Calculated properties

## orthorhombic YNi$_{4}$Ge in Cmmm, No. 65
r2SCAN meta-GGA results
N(E) within ~0.2 eV of E$_{F}$: 0.632 states/eV per atom

## trigonal Nb$_{4}$CP$_{2}$N in P$\bar{3}$m1, No. 164
LDA+SOC results
N(E) within ~0.2 eV of E$_{F}$: 0.449 states/eV per atom

## orthorhombic PtAl$_{3}$ in Pmmn, No. 59
vdW-DF-C09 results
N(E) within ~0.2 eV of E$_{F}$: 0.410 states/eV per atom

## tetragonal HfZrTi$_{2}$As$_{2}$ in I4mm, No. 107
r2SCAN meta-GGA results
N(E) within ~0.2 eV of E$_{F}$: 0.474 states/eV per atom

## Ag2MnPbSe4 in I-42m
r2SCAN meta-GGA results
N(E) within ~0.2 eV of E$_{F}$: 0.441 states/eV per atom
spin polarization near the Fermi level: 25.59 %
largest local spin magnetic moment μ$_{spin}$: 4.152 μ_B

## tetragonal ordered Hf$_{0.5}$Ti$_{0.5}$Au in P4mm, No. 99, pressure: 10 GPa
HSE06 hybrid DFT results
N(E) within ~0.2 eV of E$_{F}$: 0.380 states/eV per atom
mean magnitude of the group velocity on the Fermi surface: 5.631 10⁵ m/s

## PdAl2Se4 in I-42m
LDA (VWN) results
N(E) within ~0.2 eV of E$_{F}$: 0.646 states/eV per atom

## hexagonal TiNiAs in P6$_{3}$/mmc, No. 194
MS-PBEl results
remark: doubtful: it relaxed to a cell whose proportions differ from the given one's by over 8%
N(E) within ~0.2 eV of E$_{F}$: 0.801 states/eV per atom